Calculated properties

We ran HSE on rhombohedral Ti$_2$V$_3$Rh (space group R-3m) (lattice parameters set to Hf$_2$V$_3$Rh values) and found that its K$_0$ is 131 GPa.
We ran r²SCAN on Au2ZnIn3 (space group Pn-3m) and found that its K$_0$ is 80 GPa.